{"compound": "a-InGaZnO4 obtained at a quenching rate of 270 K ps⁻¹", "system": "O atom (neighbours Zn at 1.88 Å (which has 4 O), In at 2.15 Å (5 O), In at 2.21 Å (6 O), In at 2.49 Å (6 O)), pristine structure from quench run 4, 1 eV line broadening, absolute energy scale set by the measured peak of ZnO", "method": "LAK with a full core hole on r2SCAN geometries", "remark": "not checked against measurements; a learned potential made the glass", "O K-edge σ_abs at peak 1 of 4 [Mb]": 0.98, "X-ray absorption cross-section σ at the 2nd of 4 O K-edge peaks [Mb]": 0.81, "oxygen K-edge X-ray absorption cross section at peak 3 of 4 [Mb]": 0.64, "O K-edge XAS peak cross-section (peak 4 of 4) [Mb]": 0.37}